Simulation summary

formula, symmetry, case, functional, remark, result, measured
rhombohedral Al2NP, R3m, under 2.5 GPa pressure, revTPSS, -, volume 14.7 Å³ per atom, -
Y2SH4, R-3m, -, MACE-MPA-0 (machine-learned potential), without LO-TO splitting, top optical phonon 1181 cm⁻¹, -
trigonal LaY2NC2, P-3m1, -, HSE06 hybrid DFT, -, energy of formation -0.34 eV per atom, -
rhombohedral Sn4Se3Te, R-3m, (0001) in-plane biaxial strain of +1.5%, r2SCAN meta-GGA, -, volume 28.8 Å³ per atom, -
monoclinic K2GaCoO4, Pm, -, HSE06 hybrid DFT, -, energy of formation -1.54 eV per atom, -
fluorite-type SnO2, -, -, HSE06 hybrid DFT, -, lattice constant a 5.048 Å; density 7.784 g/cm³; mean distance to the nearest neighbour 2.186 Å; mean distance from Sn to its 8 nearest neighbours 2.186 Å, "SnO2 (cassiterite, P42/mnm): density = 7 g/cm³ (synthetic)"
tetragonal In3AlBi4, P-4m2, -, DFT (PBEsol), -, volume 36.4 Å³ per atom, -
monoclinic Hg2Ge2N3As, C2, -, PET-OMat-S (machine-learned potential), -, lowest optical phonon at the zone centre (negative if imaginary) 42.46 cm⁻¹, -
orthorhombic Mo2Pd5Ir, Amm2, -, DFT (PBEsol), -, bulk modulus 257 GPa, -
CsCl-type MnPd, -, (001) in-plane biaxial strain of -1.2%, r2SCAN meta-GGA, not the ground state, density 8.839 g/cm³; mean distance to the nearest neighbour 2.701 Å; shortest distance from Pd to its first shell of neighbours 2.701 Å; longest distance from Pd to its first shell of neighbours 2.701 Å; strain normal to the (001) plane 3.170 %, -
tetragonal BaNbRhAs2, I-4m2, -, r2SCAN meta-GGA, doubtful, resistivity from phonons at 300 K (in the basal plane) 128.9 μΩ cm; resistivity from phonons at 300 K (along c) 348.1 μΩ cm; electron-phonon coupling constant λ 0.594; electrons' mean free path at 300 K 2.345 nm, -
cubic LiTaOsPb, F-43m, -, mBEEF, -, volume 15.9 Å³ per atom, -
ScAg2Si2, I4/mmm, -, r2SCAN meta-GGA, -, elastic constant C33 186.7 GPa; elastic constant C44 48.80 GPa; Poisson's ratio (Hill average) 0.326; longitudinal speed of sound in a polycrystal 5.260 km/s; transverse speed of sound in a polycrystal 2.671 km/s; elastic Debye temperature 343.8 K, -
orthorhombic Cu2GeTe3, Imm2, (010) in-plane biaxial strain of +1%, r2SCAN meta-GGA, -, longest distance from Cu to its first shell of neighbours 2.577 Å; strain normal to the (010) plane -0.643 %, -
Rb2PdAsP, P21/m, -2.4% biaxial strain in the (001) plane, r2SCAN meta-GGA, -, "energy relative to the unstrained cell 3.357 meV/atom; mean in-plane stress, positive in tension -0.789 GPa", -
cubic Rb3SeO4F, P-43m, -, HSE06 hybrid DFT, -, volume 21.7 Å³ per atom, -
MgHg3Ir2Cu6, R3m, -, r2SCAN meta-GGA, -, energy of formation 0.08 eV per atom, -
tetragonal BeHg3Te4, P-4m2, -, DFT (PBEsol), without LO-TO splitting, top optical phonon 413 cm⁻¹, -
BaSrW2O8, I-4m2, -, DFT-LDA, doubtful: it includes the strain energy of another functional's geometry, energy of formation -2.91 eV per atom, -
cubic Li4HF3, Pm-3m, strained +2.25% in shear between [110] and [001], DFT-LDA, -, energy relative to the unstrained cell 0.783 meV/atom; shear stress 1.413 GPa, -
Ti3Co2Ni3, P-62m, -, SG4, -, volume 12.4 Å³ per atom, -
triclinic SrLiAuGeS2Se2, P1, -, AM05, -, hole mass (harmonic mean over directions) 0.453 m_e, -
tetragonal Ti6Zn2AlIn3, I4mm, -, PET-OMAD-S (machine-learned potential), without LO-TO splitting, top optical phonon 287 cm⁻¹, -
tetragonal NiTa2S6, P42/mnm, -, r2SCAN+rVV10, doubtful: it includes the strain energy of another functional's geometry, energy of formation -0.90 eV per atom, -